Computed values

crystal, symmetry, theory, remark, top optical phonon [cm⁻¹]
CdCN₂ (cadmium carbodiimide), "R-3m, No. 166", r²SCAN+D4, without LO-TO splitting, 2049
double perovskite InAgCs₂F₆, "Fm-3m, No. 225", r2SCAN, without LO-TO splitting, 492